{"compound": "cubic Ag3AsSe4", "space_group": "P-43m, cubic", "method": "r²SCAN", "N(E) within ~0.4 eV of E_F [states/eV per atom]": 0.384}
{"compound": "orthorhombic Sc4AsSb3", "space_group": "Cmmm, orthorhombic", "method": "r²SCAN", "N(E) within ~0.4 eV of E_F [states/eV per atom]": 0.163}
{"compound": "orthorhombic Y2In5Sn", "space_group": "Pbam, orthorhombic", "system": "neutral interstitial oxygen (O_i), 32-atom cell", "method": "r²SCAN", "N(E) within ~0.4 eV of E_F [states/eV per atom]": 0.408}
{"compound": "tetragonal PuGe3", "space_group": "P4/mmm, tetragonal", "system": "lanthanum substituting for plutonium (La_Pu), 1 in 8", "method": "GGA-PBEsol", "N(E) within ~0.4 eV of E_F [states/eV per atom]": 1.124, "spin polarisation near the Fermi level [%]": 9.77, "total spin moment m_s of the cell [μ_B]": 5.072, "highest spin moment of any atom [μ_B]": 4.598}
{"compound": "V4PdAu3Ni16", "space_group": "P-43m", "method": "r²SCAN", "remark": "doubtful: the average over energy may be far from the value at the Fermi level itself, and can even change the other way", "N(E) within ~0.4 eV of E_F [states/eV per atom]": 1.038}
{"compound": "monoclinic SnGe9", "space_group": "Cm, monoclinic", "method": "GAM", "N(E) within ~0.4 eV of E_F [states/eV per atom]": 0.029}
{"compound": "tetragonal TaTiNb2Zn12", "space_group": "I4/mmm, tetragonal", "method": "r²SCAN", "N(E) within ~0.4 eV of E_F [states/eV per atom]": 0.417, "TaNbZn6–TiNbZn6 mixing energy (P4/mmm endmembers as reference) [meV atom⁻¹]": -3.749}
{"compound": "HfNb7Al2C6", "space_group": "P3m1", "method": "LDA", "N(E) within ~0.4 eV of E_F [states/eV per atom]": 0.254}
{"compound": "rhombohedral CaHf2Ni9", "space_group": "R-3m, rhombohedral", "system": "neutral hafnium vacancy defect (Vac_Hf), 36-atom cell", "method": "GGA-PBEsol", "N(E) within ~0.4 eV of E_F [states/eV per atom]": 1.073, "spin polarisation near the Fermi level [%]": -12.44, "total spin moment m_s of the cell [μ_B]": 3.402, "highest spin moment of any atom [μ_B]": 0.180}
{"compound": "tetragonal Mg3Ru", "space_group": "I4/mmm, tetragonal", "system": "neutral ruthenium vacancy defect (Vac_Ru), 32-atom cell", "method": "HSE", "N(E) within ~0.4 eV of E_F [states/eV per atom]": 0.391}
{"compound": "tetragonal CrNi6Sb", "space_group": "P4/mmm, tetragonal", "system": "neutral interstitial hydrogen (H_i), 32-atom cell", "method": "r²SCAN+rVV10", "N(E) within ~0.4 eV of E_F [states/eV per atom]": 0.921, "spin polarisation near the Fermi level [%]": 30.55, "total spin moment m_s of the cell [μ_B]": 12.32, "highest spin moment of any atom [μ_B]": 2.651}
{"compound": "hexagonal TiNbGaC", "space_group": "P-6m2, hexagonal", "system": "neutral carbon interstitial (C_i), 32-atom cell", "method": "r²SCAN+SOC", "N(E) within ~0.4 eV of E_F [states/eV per atom]": 0.313}